the gadolinium dysprosium vanadium oxide GdDyV$_{2}$O$_{8}$ (I$\bar{4}$m2, no. 119) was studied in DFT-PBEsol (remark: doubtful), where its energy of mixing ΔE$_{mix}$ (reference states: GdVO$_{4}$ and DyVO$_{4}$, both in space group I41/amd) equals 3.229 meV/atom.